First-principles data

Q: What does HSEsol give for Nb2TaSb3 (space group Imm2)?
A: The theoretical bandgap energy is 0.00 eV.

Task: estimate the MACE-MPA-0 (machine-learned potential) result for NbY6Se12 (space group R-3).
Answer: lowest q = 0 optical phonon frequency ν_opt (minus sign if imaginary) -57.69 1/cm